Simulation summary

We ran DFT (r2SCAN) on Nb4Pd8TlInGa2 (No. 69) and found that its Tl–neighbour distance averaged over the 12 closest atoms is 2.851 Å.